zincblende MgTe was studied in DFT (r2SCAN), where its r2SCAN phonon thermal conductivity in the a direction at 300 K from Boltzmann transport theory equals 18.18 W m-1 K-1, its b-axis κl at T = 300 K obtained by solving the BTE with the r²SCAN functional equals 18.18 W m-1 K-1, its lattice thermal conductivity along [001] at 300 K obtained by solving the BTE with r2SCAN force constants equals 18.18 W m-1 K-1, its r2SCAN BTE mean free path Λ50 at 50% thermal conductivity accumulation at 300 K equals 123.3 nm, its directionally averaged lattice thermal conductivity κl at 300 K for a monoisotopic composition (Peierls–Boltzmann equation, r2SCAN) equals 19.29 W m-1 K-1 and its four-phonon scattering fraction for heat-carrying modes at 300 K from the Boltzmann transport equation with r2SCAN equals 18.7 %.

PbAs2O6 (P-31m) was studied in DFT (r2SCAN), where its r2SCAN phonon thermal conductivity in the a direction at 300 K from Boltzmann transport theory equals 10.36 W m-1 K-1, its b-axis κl at T = 300 K obtained by solving the BTE with the r²SCAN functional equals 10.36 W m-1 K-1, its lattice thermal conductivity along [001] at 300 K obtained by solving the BTE with r2SCAN force constants equals 3.54 W m-1 K-1, its r2SCAN BTE mean free path Λ50 at 50% thermal conductivity accumulation at 300 K equals 13.2 nm, its directionally averaged lattice thermal conductivity κl at 300 K for a monoisotopic composition (Peierls–Boltzmann equation, r2SCAN) equals 8.11 W m-1 K-1 and its four-phonon scattering fraction for heat-carrying modes at 300 K from the Boltzmann transport equation with r2SCAN equals 8.3 %.

orthorhombic LaInO3 (Pnma) was studied in DFT (r2SCAN), where its r2SCAN phonon thermal conductivity in the a direction at 300 K from Boltzmann transport theory equals 3.93 W m-1 K-1, its b-axis κl at T = 300 K obtained by solving the BTE with the r²SCAN functional equals 3.87 W m-1 K-1, its lattice thermal conductivity along [001] at 300 K obtained by solving the BTE with r2SCAN force constants equals 3.91 W m-1 K-1, its r2SCAN BTE mean free path Λ50 at 50% thermal conductivity accumulation at 300 K equals 37.4 nm, its directionally averaged lattice thermal conductivity κl at 300 K for a monoisotopic composition (Peierls–Boltzmann equation, r2SCAN) equals 3.92 W m-1 K-1 and its four-phonon scattering fraction for heat-carrying modes at 300 K from the Boltzmann transport equation with r2SCAN equals 12.6 %.

Within r2SCAN+rVV10, hexagonal ZnSe (P6₂22) is found to have a r2SCAN phonon thermal conductivity in the a direction at 300 K from Boltzmann transport theory of 5.63 W m-1 K-1, a b-axis κl at T = 300 K obtained by solving the BTE with the r²SCAN functional of 5.63 W m-1 K-1, a lattice thermal conductivity along [001] at 300 K obtained by solving the BTE with r2SCAN force constants of 5.93 W m-1 K-1, a r2SCAN BTE mean free path Λ50 at 50% thermal conductivity accumulation at 300 K of 74.3 nm, a directionally averaged lattice thermal conductivity κl at 300 K for a monoisotopic composition (Peierls–Boltzmann equation, r2SCAN) of 5.83 W m-1 K-1 and a four-phonon scattering fraction for heat-carrying modes at 300 K from the Boltzmann transport equation with r2SCAN of 9.2 %. Experimentally, ZnSe (F-43m) has a thermal conductivity of 18 W/(m K) (polycrystal, CVD) and a thermal conductivity of 18 W/(m K) (300 K, CVD material).

Within r2SCAN+rVV10, monoclinic Cd₃Se₂S (Cc) is found to have a r2SCAN phonon thermal conductivity in the a direction at 300 K from Boltzmann transport theory of 5.30 W m-1 K-1, a b-axis κl at T = 300 K obtained by solving the BTE with the r²SCAN functional of 4.40 W m-1 K-1, a lattice thermal conductivity along [001] at 300 K obtained by solving the BTE with r2SCAN force constants of 5.08 W m-1 K-1, a r2SCAN BTE mean free path Λ50 at 50% thermal conductivity accumulation at 300 K of 146.7 nm, a directionally averaged lattice thermal conductivity κl at 300 K for a monoisotopic composition (Peierls–Boltzmann equation, r2SCAN) of 4.98 W m-1 K-1 and a four-phonon scattering fraction for heat-carrying modes at 300 K from the Boltzmann transport equation with r2SCAN of 39.6 %.

rhombohedral RaGeO₃ (R3̄m) was studied in DFT (r2SCAN), where its r2SCAN phonon thermal conductivity in the a direction at 300 K from Boltzmann transport theory equals 4.08 W m-1 K-1, its b-axis κl at T = 300 K obtained by solving the BTE with the r²SCAN functional equals 4.08 W m-1 K-1, its lattice thermal conductivity along [001] at 300 K obtained by solving the BTE with r2SCAN force constants equals 4.76 W m-1 K-1, its r2SCAN BTE mean free path Λ50 at 50% thermal conductivity accumulation at 300 K equals 56.0 nm, its directionally averaged lattice thermal conductivity κl at 300 K for a monoisotopic composition (Peierls–Boltzmann equation, r2SCAN) equals 4.32 W m-1 K-1 and its four-phonon scattering fraction for heat-carrying modes at 300 K from the Boltzmann transport equation with r2SCAN equals 5.4 %.

orthorhombic ordered Hf₀.₅Ti₀.₅O₂ (P2₁2₁2) was studied in DFT (r2SCAN), where its r2SCAN phonon thermal conductivity in the a direction at 300 K from Boltzmann transport theory equals 4.99 W m-1 K-1, its b-axis κl at T = 300 K obtained by solving the BTE with the r²SCAN functional equals 6.30 W m-1 K-1, its lattice thermal conductivity along [001] at 300 K obtained by solving the BTE with r2SCAN force constants equals 3.39 W m-1 K-1, its r2SCAN BTE mean free path Λ50 at 50% thermal conductivity accumulation at 300 K equals 31.7 nm, its directionally averaged lattice thermal conductivity κl at 300 K for a monoisotopic composition (Peierls–Boltzmann equation, r2SCAN) equals 4.91 W m-1 K-1 and its four-phonon scattering fraction for heat-carrying modes at 300 K from the Boltzmann transport equation with r2SCAN equals 7.6 %.

orthorhombic Zn₃V₂O₈ (Cmce) was studied in DFT (r2SCAN), where its r2SCAN phonon thermal conductivity in the a direction at 300 K from Boltzmann transport theory equals 3.05 W m-1 K-1, its b-axis κl at T = 300 K obtained by solving the BTE with the r²SCAN functional equals 3.03 W m-1 K-1, its lattice thermal conductivity along [001] at 300 K obtained by solving the BTE with r2SCAN force constants equals 3.81 W m-1 K-1, its r2SCAN BTE mean free path Λ50 at 50% thermal conductivity accumulation at 300 K equals 32.5 nm, its directionally averaged lattice thermal conductivity κl at 300 K for a monoisotopic composition (Peierls–Boltzmann equation, r2SCAN) equals 3.31 W m-1 K-1 and its four-phonon scattering fraction for heat-carrying modes at 300 K from the Boltzmann transport equation with r2SCAN equals 9.0 %.